Compound & Symmetry & System & Method & Calculated bandgap energy [eV] \\
\hline
ordered Mg₀.₅Zn₀.₅Se (10-10) surface & P6₃mc & slab thickness = 10.8 Å & HSE06@PBE & 2.7 \\